Computed values

HSE06 on r²SCAN geometries predicts that an In atom (bonded to 6 O; 2.66 Å from the defect) at an O vacancy holding two H (charge +2; as one H on metal and a hydroxyl; the missing O was bonded to 2 In, 1 Ga and 1 Zn; nearest metals Zn at 2.0 Å, Ga at 2.1 Å, In at 2.5 Å, In at 2.9 Å and Ga at 3.2 Å) in a-In–Ga–Zn–O with cation ratio In:Ga:Zn = 1:2:1 (remark: such values missed their lab check, which had only other elements; a learned potential made the glass) has a ¹¹⁵In NQCC (C_Q) of 171 MHz.

r²SCAN-D4/SMD//B3LYP-D4 gives neutral aqueous hydrolysis of GaCl₂(H₂O)–PH₂ (a cluster mimicking GaP) at the Ga–P bond (3 extra explicit H2O, pure water, hydrolysis reaction) (remark: this method missed its lab check; in ωB97M-V/SMD it lies below a neighboring minimum, so is no barrier from that side; includes the metal's uptake of water; the metal may hold too few waters) a Gibbs free energy of TS2 (Ga–P bond cleavage) relative to the separated reactants at 25 °C of 6.3 kJ/mol.

transition-state theory on ωB97M-V//PBE0-D3(BJ) predicts that the gas-phase reaction GeH3(OSiMe3) → GeH2 + SiMe3(OH) (remark: not checked against measurements) has a log10 of the high-pressure-limit rate constant in s⁻¹ at 200 °C of -14.1, a log10 of the high-pressure-limit rate constant in s⁻¹ at 300 °C of -9.3 and a log10 of the high-pressure-limit rate constant in s⁻¹ at 400 °C of -5.9.

RPBE//r²SCAN+rVV10 predicts that the reaction MoOCl4 → MoOCl3* + Cl* on TiN (100), bare (slab cell with a surface area of 1.16 nm²) (remark: r2SCAN+rVV10 missed its lab check on barriers; other bonds change too) has an apparent activation energy relative to the separated reactants of -2.73 eV.

DFT-HSE06 gives Wᵢ in monoclinic hafnia (P2₁/c, no. 14) (charge +3, spin 1/2, about C1 symmetry, nucleus: O with 1 W at 2.05 Å and 3 Hf at 2.17 to 2.19 Å, 2.05 Å from the atom with the most spin) an isotropic ¹⁷O HFCC of -1.48 MHz, a uniaxial hyperfine constant b of the oxygen-17 nucleus (A∥ = a + 2b) of -7.67 MHz, a site spin magnetisation (Voronoi-cell integration) of 0.058 electrons and an integrated p spin density inside the atomic PAW sphere of 0.020 electrons.

LAK + Boltzmann transport predicts that bcc Mo(110) with one adsorbed C atom per cell (112 Å² surface cell) (remark: the same calculation in r2SCAN missed its lab check) has a degree of diffuse electron scattering, 1 - p (0 when purely specular) of 0.384, a one surface's contribution to (ρ − ρ_0)d in a thick film, averaged over all current directions of 4.19 μΩ cm nm, a (ρ − ρ_bulk)·d per surface of a thick film, current parallel to [001] of 5.31 μΩ cm nm, a (ρ − ρ_bulk)·d per surface of a thick film, current parallel to [1-10] of 3.06 μΩ cm nm, a σ_diff per defect of 32.7 Å² and an increase in ρt over the clean surface, normalized to 1 defect per nm² of 3.56 μΩ cm nm.

DFT-r2SCAN predicts that lanthanum-doped monoclinic ZrO₂, S.G. P21/c, 6.25% cation-site doping, O-site vacancies 1.56% compensating and 1.56% uncompensated (relaxed lattice parameters and positions (zero stress), one Zr₃₀La₂O₆₂ SQS, no configurational averaging) (remark: not checked against measurements) has a shortest lattice parameter of the pseudocubic cell of 5.166 angstrom, an intermediate pseudocubic lattice constant of 5.256 angstrom and a longest pseudocubic lattice parameter of 5.343 angstrom.

PBEsol ΔSCF on r²SCAN+rVV10 geometries predicts that a Cl atom (bonded to Si; accepting 2 H bonds from O) of intact adsorbed SiH2Cl2 on OH-terminated amorphous InGaZnO₄ (6.9 OH nm⁻²) (surface coverage 0.86 nm⁻²) (remark: not checked against measurements; one small patch, and a learned potential made the glass; the surface is metastable, as it has a lower form; at best metastable, as a reacted form is lower) has a Cl 2p3/2 CLS vs. Si-bonded Cl in gas-phase SiH₂Cl₂ of -2.98 eV.

r²SCAN on r²SCAN+rVV10 geometries predicts that the reaction Si-O + H2O → Si-OH + H-O of one molecule with one Si-O bond in amorphous SiOCN network in which 11% of the atoms are hydrogen (simulation cell Si₄₀O₄₀N₁₈C₁₀H₁₄) (lowest among the bonds of this kind examined) (remark: barely checked against measurements; the glass is a bond-switching model; probably about 0.2 eV too low, to judge by coupled cluster on molecules) has a transition-state energy relative to the gas-phase molecule and pristine glass of 0.43 eV.

RPBE//rev-vdW-DF2 predicts that BH₂Br* on W(110) (remark: the same calculation in rev-vdW-DF2 missed its lab check on binding energies) has a harmonic ΔG_ads at 200 °C, 10 Pa of -1.02 eV, a harmonic ΔG_ads at 300 °C, 10 Pa of -0.75 eV and a harmonic ΔG_ads at 400 °C, 10 Pa of -0.49 eV.

rev-vdW-DF2 gives CCO adsorbed on Ru(10-15) a minimum bond length from adsorbed-species carbon to surface ruthenium of 2.00 angstrom, a minimum bond length from adsorbed-species oxygen to surface ruthenium of 2.13 angstrom, an internal C-C bond length of the adsorbate of 1.43 angstrom and a r(C–O) within the adsorbate of 1.29 angstrom.

r²SCAN+rVV10 predicts that the reaction N-SiH(NMe2)2* + H → N-Si(NMe2)2* + H2 (hydrogen abstraction by a radical; following N-H* + SiH(NMe2)3 → N-SiH(NMe2)2* + HNMe2; the grafted Si is bonded to one NH of the surface) on β-Si₃N₄(0001) surface with 6.0 NH₂/nm² and 6.0 NH/nm² (lateral cell area of 1.50 nm²) (remark: not checked against measurements) has an overall reaction energy, from separated reactants to separated products of -0.59 eV, a reaction energy at the most stable site found, from separated reactants to separated products of -0.64 eV, a reaction energy from separated reactants to adsorbed products, before desorption of -0.64 eV and a desorption energy of the gaseous product of 0.05 eV.